tetragonal PdNiGaAl intermetallic in P4mm by PET-OMat-S (machine-learned potential) (remark: without LO-TO splitting) => ω_max(Γ) 300 1/cm